AlLaPd in P$\bar{6}$m2, No. 187, in the LaPdGa lattice
functional: HSE06
density of states within about 0.2 eV of the Fermi energy: 0.688 states/eV per atom
average electron speed at the Fermi level: 5.108 10⁵ m/s

Sr5Mg in P-6m2
functional: PBEsol
c-axis resistivity–mean free path product: 28.79 10⁻¹⁶ Ω m²

PtS$_{2}$ (platinum disulfide) in R$\bar{3}$m, No. 166, (0001) in-plane biaxial strain of -2.4%
functional: LDA
theoretical E$_{g}$^dir: 0.922 eV

AgCl$_{4}$In in I$\bar{4}$, No. 82, in the NaInCl$_{4}$ lattice
functional: GW (G0W0@HSE06)
theoretical E$_{g}$: 4.98 eV

HfSSe in P3m1, No. 156
functional: r2SCAN+D3(BJ)
minimum optical phonon frequency ω$_{min}$ at the Γ point (imaginary modes negative): 18.19 cm-1

CdCu$_{2}$SeSiTe$_{3}$ in Cm, No. 8
functional: BEEF-vdW
remark: doubtful: the gap is so narrow that the bands may be inverted
harmonic average of the effective mass of holes over crystal directions: 0.126 m_e

BeBr$_{3}$Cs in Cmc2$_{1}$, No. 36
functional: PBEsol
average electronic part of the relative permittivity: 3.016
directionally averaged long-wavelength refractive index: 1.737

Pd in Cmcm
functional: PBEsol
unit cell dimension a: 2.737 Å
b lattice parameter: 4.730 Å
lattice constant c: 9.011 Å
mass density: 12.12 g/cm^3
⟨d$_{NN}$⟩: 2.732 Å
mean Pd–neighbor distance (12 nearest neighbors): 2.742 Å
experiment: Pd (Fm-3m): density = 12 g/cm³ (at STP)

Co$_{2}$FeNPd in P4/mmm, No. 123
functional: PBEsol
transverse sound velocity v$_{t}$ of the polycrystalline aggregate: 3.454 km s⁻¹
elastic Debye temperature θ$_{D}$: 522.3 K

NaBC in P63/mmc
functional: M11
theoretical E$_{g}$: 5.70 eV

AgCuFr$_{2}$S$_{4}$Ti in C222, No. 21
functional: PBEsol
minimum optical phonon frequency ω$_{min}$ at the Γ point (imaginary modes negative): 23.37 cm-1
average electronic part of the relative permittivity: 5.631
directionally averaged long-wavelength refractive index: 2.373

Cd2As3P in C2
functional: PBEsol
electron effective mass: 0.23 m_e

Cd$_{2}$Hg$_{2}$MgSe$_{5}$ in I$\bar{4}$m2, No. 119
functional: HISS
electron effective mass: 0.11 m_e

CoFeGaV in F$\bar{4}$3m, No. 216, (001) in-plane biaxial strain of +1.6%
functional: SevenNet-0 (machine-learned potential)
volume per atom: 11.9 A^3/atom

Co2Cu5Ni in P2/m
functional: MACE-MPA-0 (machine-learned potential)
bulk modulus K: 149 GPa

BiF$_{6}$InV in P3, No. 143
functional: LDA
remark: doubtful: it includes the strain energy of another functional's geometry
formation enthalpy: -2.25 eV per atom